compound, case, theory, remark, result
"H-terminated Si(100)-(2×1), one H per surface dimer atom", "trimethoxy(propyl)silane adsorbed, in-plane cell area 1.18 nm²", r²SCAN+rVV10, -, shortest H–H distance between the molecule and the surface 2.25 Å
AlN(0001) surface terminated by NH2 on three quarters of the top Al and by NH3 on the remaining quarter, "tetrakis(tert-butoxo)hafnium adsorbed, in-plane cell area 1.00 nm²", r²SCAN+rVV10, crowded by its periodic images; the polar slab has an unscreened field, shortest H–H distance between the molecule and the surface 2.16 Å; Bader net charge of the adsorbate -0.01 e
amorphous SiO2 surface with a Si-CH3 density of 4.1 nm⁻², "butanethiol adsorbed, in-plane cell area 1.45 nm²", r²SCAN+rVV10, one patch of a glass that a learned potential made; the slab may have a lower form, shortest H–H distance between the molecule and the surface 2.11 Å; Bader net charge of the adsorbate 0.03 e